Calculations on CuCdF4 (I4/mcm) with DFT (r2SCAN) yield a r.m.s. amplitude of thermal vibration of Cu along the c-axis at T = 298 K of 0.079 Å, a root mean square atomic displacement (Cu, ⊥ c, 298 K) of 0.096 Å, a r.m.s. amplitude of thermal vibration of Cd along the c-axis at T = 298 K of 0.086 Å, a root mean square atomic displacement (Cd, ⊥ c, 298 K) of 0.082 Å, a r.m.s. amplitude of thermal vibration of F along the c-axis at T = 298 K of 0.115 Å and a root mean square atomic displacement (F, ⊥ c, 298 K) of 0.109 Å.

With r2SCAN+rVV10, we obtain for Ag$_2$GaAlSe$_4$ (I$\bar{4}$, #82) an average volume per atom of 24.4 Å3/atom.